Simulation summary

| compound | symmetry | case | theory | strain energy [meV/atom] | mean biaxial stress (tension positive) [GPa] |
|---|---|---|---|---|---|
| rhombohedral Ge1 Si1 | No. 160 | (11-20)-plane biaxial strain: +1% | Tersoff (force field) | 2.458 | 1.823 |